We ran HSE06 hybrid DFT on a vacant Si site near the interface between a pseudomorphic Si<sub>0.75</sub>Ge<sub>0.25</sub> layer and its Si(001) substrate (0.7 Å deep in Si<sub>0.75</sub>Ge<sub>0.25</sub> from interface 1, site coordinated by 1 Ge and 3 Si) (remark: one site in one model; one charge is only metastable; this method missed its lab check) and found that its vertical level above valence band of Si0.75Ge0.25 (charge +2 to +1) is -0.06 eV, its relaxation energy after the vertical transition (charge +2 to +1) is 0.15 eV and its mass-weighted displacement ΔQ between the charge states (+2/+1) is 4.1 amu^½ Å.